Relaxed structures from a DFT study of a C vacancy near the interface of nitrided SiO2 on the polar faces of 4H-SiC

They can include metastable forms and reference structures, such as a clean host or a free molecule. Learned potentials proposed many of the starting structures, and made any amorphous part.

A periodic cell (C82H3N13O62Si122, charge +2), relaxed in r2SCAN:
282
Lattice="11.0972 0 0 -0.4268 11.089 0 -0.4669 -0.38 26.8402" pbc="T T T"
C 7.986 0.705 0.545
C 2.023 2.068 0.717
C 3.284 7.297 0.71
C 0.206 7.956 0.698
C 10.125 2.948 0.801
C 6.341 6.519 0.764
N 4.999 1.383 0.932
C 1.21 5.066 0.875
N 8.369 8.791 0.898
N 5.4 9.572 0.877
N 10.538 10.977 0.906
N 7.089 3.613 0.981
N 4.187 4.291 0.984
N 9.245 5.831 1.02
N 2.443 10.256 0.954
Si 9.723 1.143 1.308
Si 6.676 1.907 1.347
Si 5.025 7.858 1.284
Si 1.988 8.558 1.34
Si 10.041 9.295 1.298
Si 7.099 10.014 1.254
Si 1.571 0.332 1.359
Si 3.751 2.595 1.364
Si 0.758 3.339 1.427
Si 8.771 4.142 1.432
Si 5.836 4.782 1.439
Si 2.939 5.522 1.432
Si 8.044 7.082 1.411
Si 4.133 10.763 1.363
Si -0.164 6.257 1.472
C 9.674 1.139 3.221
C 6.701 1.861 3.248
C 4.986 7.777 3.209
C 1.984 8.503 3.243
C 10.116 9.245 3.221
C 7.12 10.033 3.194
C 1.568 0.385 3.258
C 3.704 2.597 3.269
C 0.737 3.34 3.302
C 8.822 4.093 3.308
C 5.847 4.833 3.312
C 2.873 5.569 3.307
C -0.128 6.293 3.329
C 7.972 7.063 3.292
C 4.133 10.738 3.259
Si 8.827 10.492 3.845
Si 6.268 0.145 3.877
Si 3.278 0.875 3.89
Si 0.289 1.61 3.883
Si 8.396 2.358 3.889
Si 5.417 3.094 3.899
Si 2.444 3.834 3.915
Si 10.537 4.566 3.923
Si 7.547 5.333 3.923
Si 4.574 6.068 3.907
Si 1.581 6.791 3.91
Si 9.68 7.544 3.908
Si 6.689 8.303 3.862
Si 3.702 9.01 3.864
Si 0.712 9.745 3.873
C 6.263 0.142 5.789
C 3.277 0.878 5.795
C 0.285 1.612 5.785
C 8.397 2.355 5.793
C 5.419 3.098 5.799
C 2.434 3.838 5.81
C 10.534 4.573 5.813
C 7.543 5.328 5.813
C 4.566 6.067 5.806
C 1.574 6.794 5.812
C 9.673 7.54 5.805
C 6.68 8.286 5.783
C 3.698 9.008 5.784
C 0.713 9.741 5.783
C 8.822 10.483 5.764
Si 1.567 0.377 6.388
Si 9.674 1.114 6.388
Si 6.692 1.863 6.414
Si 3.716 2.603 6.409
Si 0.72 3.339 6.403
Si 8.817 4.088 6.404
Si 5.838 4.828 6.42
Si 2.863 5.567 6.415
Si -0.143 6.308 6.408
Si 7.962 7.052 6.417
Si 4.98 7.788 6.417
Si 1.994 8.518 6.413
Si 10.102 9.261 6.405
Si 7.113 10.002 6.403
Si 4.13 10.734 6.404
C 1.566 0.373 8.282
C 9.669 1.108 8.28
C 6.687 1.865 8.32
C 3.718 2.606 8.303
C 0.717 3.341 8.299
C 8.808 4.093 8.291
C 5.83 4.826 8.325
C 2.86 5.567 8.314
C -0.151 6.313 8.303
C 7.959 7.047 8.326
C 4.972 7.781 8.33
C 1.989 8.519 8.335
C 10.1 9.262 8.318
C 7.106 9.997 8.313
C 4.126 10.731 8.317
Si -0.137 -0.099 8.921
Si 7.966 0.631 8.932
Si 4.98 1.366 8.942
Si 2.017 2.087 8.879
Si 10.072 2.84 8.863
Si 7.11 3.595 8.937
Si 4.129 4.328 8.948
Si 1.143 5.095 8.887
Si 9.245 5.808 8.932
Si 0.273 8.026 8.939
Si 8.388 8.774 8.936
Si 5.401 9.499 8.949
Si 2.417 10.253 8.929
Si 6.25 6.55 8.952
Si 3.269 7.285 8.952
C 10.06 2.836 10.723
C -0.131 -0.093 10.839
C 7.962 0.631 10.843
C 2.025 2.077 10.752
C 7.111 3.597 10.846
C 1.141 5.101 10.764
C 8.388 8.779 10.842
C 4.968 1.357 10.862
C 4.124 4.331 10.875
C 9.251 5.807 10.853
C 6.243 6.55 10.87
C 3.245 7.283 10.911
C 0.267 8.025 10.894
C 5.387 9.483 10.872
C 2.407 10.252 10.86
Si 0.703 3.327 11.147
Si 9.68 1.143 11.429
Si 8.837 4.062 11.434
Si 7.963 7.051 11.448
Si 1.968 8.542 11.389
Si 1.563 0.413 11.474
Si 6.676 1.869 11.452
Si 3.685 2.596 11.465
Si 5.843 4.822 11.492
Si 2.814 5.532 11.481
Si -0.136 6.268 11.477
Si 4.959 7.761 11.518
Si 10.083 9.289 11.455
Si 7.096 9.999 11.463
Si 4.121 10.716 11.489
C 0.704 3.301 12.88
O 1.958 8.73 13.209
C 9.694 1.157 13.337
C 6.648 1.866 13.328
C 7.966 7.059 13.324
C 3.674 2.591 13.391
C 8.862 4.037 13.364
C 5.883 4.825 13.418
C 2.821 5.468 13.432
C 10.1 9.299 13.367
C 7.08 9.996 13.36
C 4.088 10.67 13.427
C 1.576 0.419 13.488
C -0.159 6.237 13.452
C 4.885 7.714 13.473
Si 0.312 1.812 13.897
Si 8.369 2.34 13.937
Si 2.186 3.652 13.899
Si 10.662 4.311 13.907
Si 6.234 0.147 13.99
Si 5.409 3.12 14.022
Si 7.64 5.328 13.951
Si 9.647 7.584 13.978
Si 6.664 8.265 14.007
Si 0.65 9.804 14.02
Si 8.772 10.549 13.957
Si 3.316 0.882 14.05
Si 4.545 5.937 14.1
Si 3.608 8.956 14.064
Si 1.452 6.27 14.268
C 0.704 3.274 15.212
H 6.681 8.257 15.489
O 8.374 2.186 15.571
O 7.965 5.457 15.556
O 8.541 10.731 15.588
N 6.289 0.4 15.729
O 3.625 0.953 15.672
O 4.53 5.681 15.733
N 9.528 7.779 15.681
N 0.806 9.323 15.669
N 5.361 3.105 15.776
N 1.671 6.674 15.894
Si 2.253 8.378 16.065
Si 7.923 0.753 16.224
Si 5.05 1.47 16.339
H 0.688 3.252 16.301
Si 8.99 6.328 16.457
O 10.363 5.448 16.719
Si -0.547 8.765 16.671
Si 5.024 4.5 16.779
Si 0.614 6.219 17.243
O 2.798 8.511 17.561
O 6.156 5.193 17.715
O 0.124 7.698 17.689
O 7.959 0.891 17.79
O 8.243 6.806 17.767
O 9.94 9.768 17.758
O 4.91 1.53 17.944
O 3.931 3.949 17.87
O 1.171 5.607 18.631
Si 6.897 6.37 18.551
O 5.977 7.695 18.678
Si 4.006 2.605 18.8
O 0.232 0.74 18.919
O 2.52 2.011 18.972
Si 2.516 8.89 19.143
O 2.006 10.422 19.096
Si 10.058 10.47 19.222
Si 7.665 0.37 19.291
O 6.028 10.378 19.281
Si 1.735 0.738 19.541
Si 5.548 8.879 19.709
O 8.572 10.689 19.729
O 7.474 5.832 19.945
O 1.515 7.847 19.885
O 3.947 8.855 19.86
Si 0.724 6.411 20.029
O 10.181 6.253 20.106
O 7.517 1.714 20.157
O 4.652 2.82 20.245
O -0.316 9.778 20.534
O 8.978 3.91 20.849
Si 8.85 5.537 20.76
O 6.197 8.498 21.124
O 1.568 0.751 21.16
Si 7.982 2.722 21.353
O 1.246 5.77 21.407
Si 5.174 2.627 21.767
Si 0.265 10.624 21.827
O 6.6 3.392 21.889
O 7.603 10.465 22.143
O 5.478 1.08 22.155
O 8.612 6.138 22.226
O 8.714 1.863 22.515
Si 6.617 9.236 22.488
O 10.554 0.045 22.711
O 4.041 3.132 22.782
O 1.266 9.85 22.837
Si 9.006 0.34 22.994
Si 1.334 5.828 23.022
O 5.324 9.815 23.256
O 7.371 8.182 23.401
Si 5.29 0.244 23.533
O 1.877 4.4 23.511
Si 7.752 6.629 23.487
O 2.384 6.964 23.474
O 6.415 5.731 23.668
O -0.067 6.141 23.748
O 3.721 0.238 23.838
Si 3.212 3.684 24.046
Si 2.054 10.361 24.172
O 8.651 0.022 24.559
O 4.624 7.341 24.742
O 6.149 0.866 24.78
O 4.216 4.707 24.797
Si 5.323 5.879 24.842
O 8.654 6.569 24.805
Si 3.027 7.554 24.824
O 2.619 9.092 24.975
O 1.518 0.15 25.121
O 2.65 2.562 25.07
Si 10.137 6.066 25.098
O -0.051 2.174 25.208
O 8.271 2.373 25.349
Si 7.614 0.866 25.503
O 9.976 4.485 25.465
Si 1.428 1.671 25.675
Si 9.734 2.924 25.818
O 2.531 6.717 26.133
O -0.28 7.153 26.132
O 6.16 5.86 26.221
H 0.786 4.694 26.624

A periodic cell (C82H3N13O62Si122, charge +1, net moment 1 μB), relaxed in r2SCAN:
282
Lattice="11.0972 0 0 -0.4268 11.089 0 -0.4669 -0.38 26.8402" pbc="T T T"
C 7.984 0.706 0.543
C 2.022 2.07 0.715
C 3.282 7.298 0.711
C 0.203 7.957 0.699
C 10.123 2.949 0.8
C 6.338 6.52 0.765
N 4.997 1.384 0.929
C 1.208 5.068 0.872
N 8.368 8.791 0.896
N 5.398 9.572 0.876
N 10.536 10.978 0.904
N 7.087 3.614 0.978
N 4.185 4.292 0.982
N 9.243 5.832 1.017
N 2.441 10.257 0.951
Si 9.722 1.143 1.31
Si 6.675 1.908 1.349
Si 5.023 7.859 1.288
Si 1.986 8.559 1.343
Si 10.039 9.296 1.302
Si 7.097 10.014 1.257
Si 1.569 0.333 1.361
Si 3.75 2.596 1.366
Si 0.757 3.34 1.429
Si 8.769 4.143 1.435
Si 5.834 4.783 1.442
Si 2.937 5.522 1.434
Si 8.042 7.083 1.414
Si 4.131 10.764 1.365
Si -0.166 6.258 1.474
C 9.672 1.14 3.219
C 6.7 1.862 3.246
C 4.985 7.778 3.208
C 1.982 8.503 3.242
C 10.115 9.245 3.22
C 7.119 10.034 3.192
C 1.567 0.386 3.256
C 3.702 2.597 3.267
C 0.735 3.341 3.3
C 8.82 4.094 3.306
C 5.845 4.833 3.311
C 2.872 5.569 3.305
C -0.13 6.294 3.328
C 7.97 7.063 3.291
C 4.132 10.739 3.256
Si 8.826 10.493 3.849
Si 6.266 0.146 3.879
Si 3.276 0.876 3.893
Si 0.288 1.612 3.886
Si 8.395 2.359 3.892
Si 5.416 3.094 3.902
Si 2.442 3.834 3.919
Si 10.535 4.567 3.927
Si 7.545 5.333 3.927
Si 4.572 6.068 3.912
Si 1.58 6.792 3.914
Si 9.679 7.544 3.912
Si 6.688 8.303 3.865
Si 3.7 9.011 3.867
Si 0.71 9.746 3.876
C 6.263 0.143 5.786
C 3.276 0.878 5.792
C 0.284 1.614 5.783
C 8.396 2.356 5.791
C 5.417 3.098 5.797
C 2.433 3.839 5.809
C 10.533 4.574 5.812
C 7.542 5.328 5.812
C 4.565 6.067 5.806
C 1.573 6.795 5.81
C 9.673 7.54 5.804
C 6.679 8.286 5.781
C 3.698 9.008 5.781
C 0.712 9.742 5.78
C 8.821 10.484 5.762
Si 1.565 0.378 6.393
Si 9.673 1.116 6.393
Si 6.691 1.864 6.418
Si 3.714 2.604 6.414
Si 0.719 3.341 6.411
Si 8.817 4.088 6.41
Si 5.837 4.827 6.426
Si 2.861 5.567 6.422
Si -0.144 6.308 6.415
Si 7.961 7.052 6.421
Si 4.978 7.788 6.421
Si 1.993 8.518 6.417
Si 10.101 9.262 6.41
Si 7.112 10.003 6.406
Si 4.13 10.735 6.407
C 1.565 0.376 8.279
C 9.669 1.11 8.279
C 6.686 1.865 8.317
C 3.716 2.606 8.301
C 0.716 3.343 8.299
C 8.808 4.092 8.29
C 5.83 4.824 8.324
C 2.858 5.567 8.314
C -0.151 6.313 8.303
C 7.958 7.046 8.323
C 4.97 7.781 8.326
C 1.989 8.52 8.327
C 10.099 9.263 8.313
C 7.105 9.996 8.309
C 4.127 10.733 8.311
Si -0.138 -0.099 8.925
Si 7.964 0.631 8.935
Si 4.978 1.367 8.947
Si 2.014 2.09 8.889
Si 10.074 2.843 8.873
Si 7.112 3.594 8.944
Si 1.143 5.096 8.903
Si 9.245 5.808 8.94
Si 0.274 8.028 8.944
Si 8.388 8.773 8.938
Si 2.417 10.254 8.93
Si 4.128 4.327 8.957
Si 6.249 6.549 8.956
Si 3.266 7.285 8.959
Si 5.399 9.499 8.951
C 10.065 2.837 10.729
C -0.133 -0.093 10.833
C 7.96 0.629 10.837
C 2.021 2.08 10.757
C 7.116 3.595 10.847
C 1.141 5.107 10.775
C 9.247 5.806 10.848
C 8.386 8.777 10.838
C 2.409 10.255 10.845
C 4.966 1.357 10.859
C 4.125 4.327 10.871
C 6.24 6.548 10.865
C 3.241 7.286 10.904
C 0.269 8.031 10.881
C 5.386 9.482 10.866
Si 0.705 3.336 11.18
Si 9.679 1.142 11.431
Si 1.967 8.546 11.393
Si 1.564 0.41 11.477
Si 6.675 1.868 11.454
Si 3.68 2.597 11.479
Si 8.846 4.064 11.453
Si 5.843 4.817 11.495
Si 2.821 5.531 11.505
Si -0.144 6.279 11.499
Si 7.961 7.047 11.451
Si 4.954 7.758 11.517
Si 10.083 9.288 11.454
Si 7.093 9.997 11.462
Si 4.118 10.716 11.489
C 0.704 3.292 12.911
O 1.963 8.763 13.18
C 9.685 1.145 13.326
C 6.648 1.86 13.326
C 7.956 7.057 13.322
C 3.669 2.578 13.396
C 8.876 4.031 13.374
C 5.891 4.817 13.414
C 2.857 5.449 13.415
C -0.192 6.264 13.422
C 10.093 9.302 13.361
C 7.075 9.99 13.355
C 4.087 10.661 13.422
C 1.574 0.401 13.468
C 4.884 7.712 13.464
Si 0.306 1.781 13.908
Si 8.375 2.341 13.93
Si 2.17 3.667 13.939
Si 7.648 5.317 13.946
Si 8.769 10.544 13.947
Si 6.228 0.14 13.98
Si 3.309 0.873 14.04
Si 5.401 3.112 14.011
Si -0.391 4.328 13.957
Si 9.651 7.579 13.953
Si 6.656 8.259 13.999
Si 3.593 8.938 14.048
Si 0.655 9.789 14.001
Si 4.54 5.932 14.076
Si 1.404 6.077 14.331
C 0.665 3.104 15.253
H 6.671 8.257 15.482
O 8.368 2.18 15.567
O 7.961 5.454 15.556
O 8.533 10.723 15.581
N 6.283 0.394 15.724
O 3.62 0.937 15.668
O 4.545 5.684 15.72
N 9.53 7.771 15.668
N 0.806 9.311 15.654
N 5.356 3.098 15.771
N 1.678 6.663 15.923
Si 2.246 8.347 16.04
Si 7.918 0.748 16.209
Si 5.042 1.462 16.326
H 0.641 3.052 16.341
Si 8.998 6.323 16.443
O 10.364 5.438 16.724
Si -0.54 8.751 16.653
Si 5.023 4.5 16.76
Si 0.62 6.212 17.242
O 2.791 8.528 17.543
O 6.151 5.185 17.714
O 0.109 7.688 17.696
O 9.949 9.764 17.744
O 7.957 0.886 17.78
O 8.25 6.796 17.762
O 4.901 1.525 17.936
O 3.932 3.952 17.863
Si 6.9 6.364 18.534
O 1.158 5.602 18.646
O 5.984 7.693 18.67
Si 4.003 2.607 18.784
O 0.229 0.74 18.916
O 2.515 2.019 18.975
Si 2.514 8.892 19.12
O 2.01 10.428 19.106
Si 10.059 10.464 19.203
Si 7.668 0.365 19.275
O 6.029 10.376 19.28
Si 1.732 0.742 19.535
Si 5.545 8.875 19.695
O 8.574 10.685 19.72
O 3.946 8.851 19.844
O 7.468 5.833 19.94
O 1.517 7.854 19.882
Si 0.717 6.422 20.022
O 10.172 6.267 20.118
O 7.519 1.707 20.151
O 4.649 2.817 20.236
O -0.32 9.778 20.526
O 8.974 3.912 20.845
Si 8.843 5.54 20.753
O 6.187 8.495 21.118
O 1.559 0.757 21.157
Si 7.981 2.72 21.341
O 1.238 5.784 21.407
Si 5.17 2.627 21.754
Si 0.259 10.625 21.816
O 6.597 3.388 21.881
O 7.598 10.462 22.139
O 5.473 1.081 22.151
O 8.601 6.131 22.225
O 8.71 1.863 22.509
Si 6.609 9.235 22.479
O 10.549 0.041 22.707
O 4.041 3.134 22.776
O 1.261 9.855 22.832
Si 9.001 0.339 22.986
Si 1.327 5.833 23.017
O 5.32 9.816 23.252
O 7.362 8.18 23.395
Si 5.287 0.245 23.528
O 1.873 4.403 23.502
Si 7.745 6.628 23.482
O 2.377 6.966 23.476
O 6.408 5.731 23.668
O 3.719 0.24 23.835
O -0.072 6.141 23.75
Si 3.208 3.686 24.037
Si 2.049 10.365 24.165
O 8.647 0.022 24.554
O 4.618 7.344 24.74
O 6.146 0.866 24.776
O 4.208 4.709 24.792
Si 5.316 5.881 24.842
O 8.648 6.571 24.802
Si 3.022 7.558 24.824
O 2.614 9.096 24.969
O 1.515 0.154 25.115
O 2.645 2.565 25.062
Si 10.131 6.067 25.099
O -0.054 2.178 25.206
O 8.269 2.372 25.346
Si 7.612 0.865 25.501
O 9.968 4.485 25.462
Si 1.426 1.674 25.674
Si 9.73 2.924 25.819
O 2.528 6.722 26.134
O -0.286 7.155 26.131
O 6.152 5.861 26.22
H 0.785 4.696 26.622

A periodic cell (C82H3N13O62Si122), relaxed in r2SCAN:
282
Lattice="11.0972 0 0 -0.4268 11.089 0 -0.4669 -0.38 26.8402" pbc="T T T"
C 7.98 0.702 0.546
C 2.023 2.063 0.711
C 3.281 7.292 0.705
C 0.202 7.953 0.695
C 10.124 2.942 0.798
C 6.337 6.518 0.762
N 4.999 1.381 0.926
C 1.209 5.063 0.867
N 8.369 8.789 0.891
N 5.399 9.569 0.87
N 2.443 10.253 0.945
N 10.538 10.974 0.899
N 7.089 3.612 0.973
N 4.187 4.289 0.976
N 9.245 5.829 1.011
Si 9.723 1.138 1.31
Si 5.022 7.856 1.286
Si 1.988 8.555 1.339
Si 10.04 9.293 1.301
Si 7.097 10.009 1.258
Si 1.571 0.328 1.361
Si 6.675 1.906 1.351
Si 3.752 2.592 1.365
Si 0.759 3.336 1.425
Si 8.772 4.139 1.432
Si 5.836 4.78 1.44
Si 2.939 5.518 1.433
Si 8.044 7.08 1.41
Si 4.133 10.761 1.364
Si -0.163 6.254 1.472
C 9.676 1.138 3.214
C 6.704 1.861 3.242
C 4.987 7.776 3.203
C 1.986 8.501 3.235
C 10.119 9.243 3.214
C 7.122 10.031 3.188
C 1.571 0.383 3.251
C 3.706 2.596 3.261
C 0.741 3.339 3.293
C 8.825 4.092 3.3
C 5.849 4.832 3.306
C 2.876 5.568 3.3
C -0.125 6.292 3.322
C 7.974 7.061 3.284
C 4.135 10.737 3.251
Si 8.83 10.491 3.847
Si 6.271 0.144 3.878
Si 3.281 0.874 3.892
Si 0.293 1.61 3.884
Si 8.4 2.357 3.89
Si 5.42 3.093 3.901
Si 2.448 3.835 3.919
Si 10.541 4.566 3.924
Si 7.551 5.332 3.925
Si 4.577 6.066 3.911
Si 1.585 6.791 3.913
Si 9.684 7.543 3.91
Si 6.691 8.3 3.866
Si 3.704 9.009 3.867
Si 0.715 9.743 3.875
C 6.27 0.143 5.777
C 3.284 0.879 5.785
C 0.291 1.615 5.775
C 8.405 2.357 5.783
C 5.426 3.097 5.789
C 2.442 3.843 5.805
C 10.542 4.575 5.803
C 7.551 5.327 5.805
C 4.574 6.067 5.801
C 1.582 6.796 5.804
C 9.681 7.541 5.796
C 6.684 8.284 5.778
C 3.704 9.007 5.776
C 0.719 9.742 5.773
C 8.828 10.485 5.754
Si 1.572 0.379 6.391
Si 9.681 1.116 6.391
Si 6.7 1.863 6.415
Si 3.723 2.605 6.412
Si 0.728 3.343 6.409
Si 8.827 4.089 6.409
Si 5.846 4.826 6.425
Si 2.871 5.573 6.429
Si -0.134 6.309 6.414
Si 7.971 7.051 6.42
Si 4.982 7.786 6.429
Si 2.001 8.519 6.423
Si 10.109 9.264 6.409
Si 7.119 10.003 6.404
Si 4.137 10.735 6.407
C 1.572 0.38 8.267
C 9.68 1.112 8.27
C 6.7 1.865 8.306
C 3.729 2.61 8.292
C 0.729 3.349 8.289
C 8.824 4.095 8.283
C 5.844 4.822 8.314
C 2.874 5.579 8.317
C -0.136 6.317 8.292
C 7.973 7.045 8.313
C 4.974 7.778 8.33
C 1.994 8.526 8.322
C 10.107 9.268 8.302
C 7.115 9.998 8.297
C 4.136 10.732 8.3
Si -0.127 -0.096 8.925
Si 7.979 0.63 8.932
Si 4.991 1.366 8.94
Si 2.027 2.093 8.88
Si 10.089 2.844 8.869
Si 7.13 3.593 8.94
Si 1.16 5.104 8.901
Si 9.268 5.811 8.941
Si 6.264 6.546 8.95
Si 0.283 8.035 8.95
Si 8.397 8.774 8.932
Si 5.409 9.498 8.947
Si 2.421 10.256 8.932
Si 4.141 4.334 8.957
Si 3.259 7.305 8.998
C 2.037 2.094 10.737
C 10.087 2.839 10.719
C -0.121 -0.089 10.828
C 7.981 0.626 10.83
C 4.989 1.356 10.838
C 7.146 3.588 10.837
C 1.169 5.118 10.764
C 9.286 5.807 10.849
C 6.268 6.535 10.843
C 8.386 8.776 10.82
C 5.397 9.478 10.848
C 2.411 10.288 10.82
C 4.148 4.334 10.865
C 0.251 8.04 10.858
C 3.224 7.322 10.958
Si 0.729 3.348 11.159
Si 9.7 1.146 11.434
Si 6.695 1.859 11.446
Si 8.875 4.067 11.448
Si 7.989 7.042 11.44
Si 1.577 0.431 11.476
Si 3.704 2.594 11.462
Si 5.873 4.807 11.485
Si 2.843 5.543 11.523
Si -0.093 6.298 11.508
Si 4.979 7.744 11.506
Si 10.076 9.288 11.452
Si 7.1 9.992 11.453
Si 4.119 10.71 11.468
Si 1.885 8.653 11.557
C 0.743 3.327 12.884
C 9.716 1.162 13.335
C 6.673 1.832 13.314
C 8.027 7.034 13.303
C 10.067 9.31 13.35
C 7.091 9.98 13.341
C 3.704 2.547 13.369
C 8.934 4.047 13.372
C 5.946 4.776 13.397
C 2.889 5.4 13.448
C 5.008 7.642 13.41
C 4.064 10.583 13.361
C 1.573 0.441 13.46
C -0.013 6.311 13.47
Si 0.342 1.839 13.901
Si 8.402 2.345 13.928
Si 2.239 3.67 13.899
Si -0.326 4.399 13.924
Si 7.689 5.311 13.936
Si 9.714 7.574 13.95
Si 0.71 9.746 13.864
Si 8.779 10.548 13.944
Si 6.208 0.089 13.954
Si 3.321 0.824 14.001
Si 5.431 3.078 13.994
Si 6.72 8.232 13.979
Si 3.638 8.745 13.982
Si 4.608 5.889 14.055
Si 1.769 6.662 14.224
C 0.756 3.277 15.208
H 6.723 8.232 15.459
O 3.607 0.931 15.63
O 8.363 2.181 15.566
O 7.961 5.45 15.553
O 3.601 8.902 15.611
N 0.836 9.249 15.589
O 8.522 10.729 15.577
N 6.268 0.376 15.693
O 4.612 5.661 15.702
N 9.521 7.764 15.657
N 5.362 3.067 15.759
N 1.741 6.628 15.992
Si 7.889 0.743 16.186
Si 2.216 8.322 16.244
Si 5.022 1.429 16.299
H 0.745 3.243 16.297
Si 8.995 6.323 16.446
Si -0.521 8.739 16.608
Si 5.037 4.468 16.742
O 10.348 5.422 16.738
Si 0.621 6.191 17.239
O 6.155 5.137 17.726
O 0.054 7.659 17.686
O 10.012 9.787 17.703
O 7.879 0.875 17.764
O 3.932 3.927 17.844
O 8.216 6.795 17.756
O 2.539 8.49 17.8
O 4.862 1.488 17.915
Si 6.876 6.341 18.528
O 1.135 5.621 18.681
O 5.926 7.647 18.693
Si 3.996 2.587 18.767
O 0.237 0.746 18.913
O 2.502 2.03 19.017
Si 10.054 10.471 19.169
Si 7.622 0.321 19.251
Si 2.429 8.885 19.341
O 5.982 10.329 19.3
O 2.034 10.457 19.375
Si 1.702 0.784 19.616
O 8.546 10.645 19.645
Si 5.499 8.825 19.726
O 7.438 5.813 19.943
O 3.909 8.781 19.974
O 10.126 6.238 20.142
Si 0.667 6.39 20.064
O 1.405 7.855 20.082
O 7.495 1.65 20.159
O 4.66 2.792 20.218
O -0.368 9.825 20.539
O 8.943 3.871 20.83
Si 8.803 5.501 20.756
O 6.19 8.453 21.132
O 1.426 0.868 21.225
Si 7.958 2.676 21.333
O 1.185 5.675 21.422
Si 5.152 2.606 21.742
Si 0.211 10.656 21.833
O 6.584 3.354 21.886
O 7.597 10.43 22.123
O 5.448 1.061 22.156
O 8.574 6.07 22.241
O 8.694 1.83 22.509
Si 6.61 9.207 22.48
O 10.521 -0.007 22.787
O 4.016 3.127 22.755
O 1.261 9.877 22.797
Si 8.97 0.309 23
Si 1.296 5.784 23.022
O 5.334 9.805 23.266
O 7.365 8.156 23.402
Si 5.282 0.23 23.535
O 1.843 4.368 23.547
Si 7.729 6.598 23.489
O 2.354 6.922 23.461
O 6.386 5.71 23.668
O -0.095 6.125 23.756
O 3.717 0.212 23.851
Si 3.198 3.659 24.036
Si 2.033 10.35 24.151
O 8.595 -0.012 24.559
O 4.592 7.324 24.717
O 6.125 0.872 24.784
O 4.198 4.683 24.79
Si 5.295 5.865 24.839
O 8.627 6.542 24.814
Si 2.994 7.528 24.805
O 2.573 9.063 24.943
O 1.503 0.133 25.112
O 2.658 2.526 25.06
Si 10.114 6.051 25.107
O -0.052 2.165 25.205
O 8.271 2.352 25.343
Si 7.591 0.856 25.51
O 9.964 4.467 25.465
Si 1.426 1.653 25.673
Si 9.73 2.907 25.819
O 2.52 6.704 26.128
O -0.298 7.147 26.128
O 6.134 5.861 26.214
H 0.789 4.692 26.617
